Computed values

According to PET-MAD-S 1.6 (machine-learned potential), In₂Ga₃AlN₆ [No. 156] (ε_biax = +1.6% in the (112̄0) plane, all other strains zero) has an E_strain of 8.092 meV/atom and a mean in-plane stress σ_∥ (positive = tensile) of 6.246 GPa.
At the SCAN level, RuIrSi4 [R-3m] (remark: doubtful: it includes the strain energy of another functional's geometry) shows a ΔH_f of -0.4 eV per atom.
At the DFT-PBE level, NbMoRuCo [No. 47] (ε_biax = +1% in the (100) plane, all other strains zero) shows a mean density of states in a window of roughly ±0.2 eV centred on E_F of 1.081 states/eV per atom and an average Fermi velocity of 4.412 10⁵ m/s.
At the DFT-PBEsol level, Mg4ZrSnO8 [P2/m] (+4.5% biaxial strain in the (001) plane) shows a V/N of 12 Å³ per atom.